MgScAlTe₄ (I4̄), +1% uniaxial strain along [110] by GLLB-SC (remark: doubtful) → directionally averaged hole effective mass (harmonic mean) 1.029 m_e
CrAu₂ (I4/mmm), +1.2% uniaxial strain along [001] by r2SCAN+rVV10 → computed electronic band gap 0.00 eV
BaSrAgBi (F-43m), +1% biaxial strain in the (111) plane by DFT-HSE06 → atomic volume 35.8 Å^3/atom
Mn₂Cd₅Ga (Pbam) by DFT-r2SCAN → bulk elastic modulus 62 GPa
In₂SiO (I4̄2d) by BEEF-vdW → density of electronic states g(E) within roughly 0.2 eV on either side of the Fermi level 0.128 states/eV per atom
Mn₂Co₅Pt (P4mm) by MS-PBEl → density of electronic states g(E) within roughly 0.2 eV on either side of the Fermi level 0.818 states/eV per atom, electron spin polarization in an energy window around EF -50.00 %, largest atomic spin magnetic moment 3.575 μ_B
VCo2Si3 (R3m) by SevenNet-0 (machine-learned potential) → atomic volume 13.3 Å^3/atom
Li2Ba2PBi (P-6m2) by PET-OMat-S (machine-learned potential) → atomic volume 29.9 Å^3/atom
MoRh6Ga (P4/mmm), +2.4% uniaxial strain along [100], other dimensions held by SevenNet-0 (machine-learned potential) → energy relative to the unstrained structure 8.008 meV atom⁻¹, uniaxial normal stress (compression negative) 7.162 GPa
Sn₃HfS₃Se₅ (P3m1) by HLE17 → median photon energy of the optical transitions 4.642 eV
NaSbSeTe (R3m) by DFT-r2SCAN → average electron effective mass 0.17 m_e
Y₂MgAl (P4/mmm) by DFT-PBEsol → density of electronic states g(E) within roughly 0.2 eV on either side of the Fermi level 0.681 states/eV per atom, mean Fermi velocity ⟨vF⟩ 2.933 10⁵ m/s, Voigt–Reuss–Hill shear modulus 32.68 GPa, E_VRH 81.84 GPa, C11 76.51 GPa, C12 43.31 GPa
pyrite-type PbO2 (Pa-3), +2% uniaxial strain along [111] by DFT-r2SCAN → computed electronic band gap 0.00 eV [experiment: unstrained PbO2 (β, P42/mnm): optical gap 1.7 eV]
LaTiAl2O6 (P4/mmm) by r2SCAN+rVV10 → net spin moment 0.10 μB/atom
ordered BeZnS₀.₅Te₁.₅ (R3m) by DFT-PBEsol → frequency of the lowest Γ-point optical mode (negative values denote imaginary frequencies) 41.49 cm⁻¹
SrMgAl4 (F-43m) by DFT-PBEsol → atomic volume 21.0 Å^3/atom